Calculations on the V_Ir^0 defect in Ir2ZnAl [P4/mmm, #123] (32-atom supercell) with r2SCAN meta-GGA yield a D(E) averaged from about 0.4 eV below to about 0.4 eV above EF of 0.317 states/eV per atom.
With r2SCAN meta-GGA, we obtain for the Ca2ZnNAs (010) surface [P2_1/m, #11] (film 5.7 angstroms in thickness) a calculated lowest direct bandgap of 1.220 eV.
Calculations on the Ga_Al defect (site 2 of 5) in Ti2NbAl9 [C2/m, #12] (1/27 substitution) with DFT (PBEsol) yield a D(E) averaged from about 0.4 eV below to about 0.4 eV above EF of 0.356 states/eV per atom.
Calculations on Al5BN6 [P-62m, #189] with r²SCAN+rVV10 (remark: doubtful: the cell and its end members may not have kept one structure) yield a mixing enthalpy with respect to P-6m2 BN and P-6m2 AlN of 135.2 meV/atom.
Calculations on a neutral H interstitial in La2CoNiN [P4/mmm] (30-atom cell) with r2SCAN meta-GGA (remark: doubtful: the cells may differ in a second way, such as a distortion that only some of them made, so their differences needn't come from the stated change) yield a maximum displacement of a host atom from its unrelaxed position of 0.523 Å.
Calculations on the Mg2Sc2Cu (110) surface [I4/mmm, #139] (film 6.9 angstroms in thickness) with PET-OMAD-S (machine-learned potential) yield a specific surface energy of 1.06 J/m².
Calculations on SrCuZn3 [Cmcm, #63] with HSE06 hybrid DFT yield a D(E) averaged from about 0.2 eV below to about 0.2 eV above EF of 0.469 states/eV per atom.
With DFT-LDA, we obtain for the Ir_Co defect in CoPtNi2Al4 [P4mm, #99] (1/4 substitution) a D(E) averaged from about 0.4 eV below to about 0.4 eV above EF of 0.427 states/eV per atom, a total magnetic moment per cell of 0.001 Bohr magnetons and a maximum local spin moment of 0.001 Bohr magnetons.
Calculations on the AuZn5 (010) surface [P2_1/m, #11] (film 12.0 angstroms in thickness) with HSE06 hybrid DFT (remark: doubtful: it includes the strain energy of another functional's geometry) yield a specific surface energy of 0.95 J/m².
With r2SCAN meta-GGA, we obtain for SrRuSb2 [P4/nmm, #129] a ΔEf of -0.63 eV/atom.
Calculations on the Y2TeS (11-20) surface [P6_3/mmc, #194] (film 10.0 angstroms in thickness) with DFT (PBEsol) yield a work function φ of 2.98 eV.
Calculations on Rh3InGaS2 [R-3m, #166] with HSE06 hybrid DFT yield a D(E) averaged from about 0.4 eV below to about 0.4 eV above EF of 0.285 states/eV per atom, an arithmetic mean of the Voigt and Reuss shear moduli of 54.28 GPa, a VRH-averaged elastic modulus E of 141.8 GPa, an elastic stiffness coefficient c11 of 225.6 GPa, an elastic stiffness coefficient c12 of 79.61 GPa and an elastic stiffness coefficient c13 of 71.84 GPa.
Calculations on Sr5CaNi3Si9 [Amm2, #38] with DFT (PBEsol) yield an atomic volume of 20.8 Å³/atom.
Calculations on La3Pt2NiZnSn2 [Amm2] with r2SCAN meta-GGA yield an atomic volume of 22.6 Å³/atom.
With HSE06 hybrid DFT, we obtain for the Ge_Sn^0 defect in Sn2SiGe3 [I-4m2, #119] (30-atom supercell) a D(E) averaged from about 0.4 eV below to about 0.4 eV above EF of 0.014 states/eV per atom.
With HSE06 hybrid DFT, we obtain for the Y5Au4Al (101) surface [P4/mmm, #123] (film 7.0 angstroms in thickness) a work function φ of 3.42 eV.
With r²SCAN+D4, we obtain for a neutral P-on-As antisite in CaMg2PAs [P3m1] (45-atom cell, from the pure elements) (remark: doubtful: it includes the strain energy of another functional's geometry) an energy of formation of 0.00 eV.
Calculations on a neutral Ba vacancy (12-fold site) in Ba2CaAu [R3m] (28-atom cell, from the pure elements) with MACE-MPA-0 (machine-learned potential) yield an energy of formation of 0.66 eV.
With r²SCAN+D3(BJ), we obtain for Bi substituting for Te in WMoSe3Te [P-3m1] (1 in 8) (remark: doubtful: the moment doesn't fit the electron count, so bands are partly filled on this k-mesh) a calculated largest gap near EF of 0.639 eV and a calculated energy of the lowest unoccupied state relative to the highest occupied state of 0.000 eV.
With DFT (PBEsol), we obtain for the V_Rh^0 defect in Nb6MnRh [Pm-3, #200] (32-atom supercell) a D(E) averaged from about 0.4 eV below to about 0.4 eV above EF of 1.058 states/eV per atom.
Calculations on the SrCaAuAg (110) surface [F-43m, #216] (film 10.5 angstroms in thickness) with r2SCAN meta-GGA (remark: doubtful) yield a D(E) averaged from about 0.2 eV below to about 0.2 eV above EF of 0.761 states/eV per atom.
Calculations on the PbCdSTe (11-20) surface [R3m, #160] (film 6.3 angstroms in thickness) with r2SCAN meta-GGA yield a mean NN distance of 2.681 Å, a slab thickness d between the centres of the outermost atoms of 5.351 Å and a shortest interatomic distance of 2.515 Å.
With r2SCAN meta-GGA, we obtain for the Mo_Ti defect in Ti3Ni [Pm-3n, #223] (1/24 substitution) a ΔE_sub of -0.26 eV.
Calculations on the (10-10) surface of Sc2Zn3Al [P63/mmc] (13.6 Å film) with rev-vdW-DF2 yield a work function φ of 3.71 eV.
With PBEsol+DMFT, we obtain for B-vanadium pentoxide a largest paramagnetic-state d-shell local moment at long times of 0.037 Bohr magnetons and a max. d-shell μ_inst of 1.461 Bohr magnetons.
With r²SCAN+SOC, we obtain for TiIrZn2 [F-43m, #216] a D(E) averaged from about 0.2 eV below to about 0.2 eV above EF of 0.728 states/eV per atom and a mean carrier speed at the Fermi energy of 3.198 10⁵ m/s.
With r2SCAN meta-GGA, we obtain for La2LuScO6 [P-6m2, #187] (remark: doubtful) a harmonic average of the effective mass of holes over crystal directions of 2.192 m_e.
Calculations on the Ti2GaC (11-20) surface [R3m, #160] (film 7.6 angstroms in thickness) with DFT (PBEsol) yield a calculated band gap of 0.00 eV.
With TASK, we obtain for cobalt(II) telluride (CoTe) [P4/nmm, #129] a calculated band gap of 0.00 eV.
With r²SCAN+SOC, we obtain for the ScHfAg4 (110) surface [P4/mmm, #123] (film 9.9 angstroms in thickness) (remark: doubtful: it includes the strain energy of another functional's geometry) a specific surface energy of 1.33 J/m².
With r²SCAN+D3(BJ)-ATM+SOC, we obtain for the V_Pt^0 defect (site 1 of 4) in Pt4Cu2Al9 [P3m1, #156] (45-atom supercell) a D(E) averaged from about 0.4 eV below to about 0.4 eV above EF of 0.187 states/eV per atom.
Calculations on Al11RhO18 [P1, #1] (dopant pair: middle) with r2SCAN meta-GGA (remark: doubtful: the cells may differ in a second way, such as a distortion that only some of them made, so their differences needn't come from the stated change) yield a binding energy Eb of the defect pair (negative for attraction) of 1.746 eV.